N occupying the oxygen site in amorphous 1:1:2 In-Ga-Zn oxide (E_F at CBM, vs. ½N₂ and ½O₂, original O-site coordination: 1 Ga (1.83 Å) + 3 Zn (1.95, 1.97, 2.05 Å)) was studied in HISS (remark: a learned potential made the glass; not checked against measurements, and a related check on crystals missed; a single hole may be bound too weakly; one site in one model), where its defect formation energy, q = 0 equals 5.18 eV.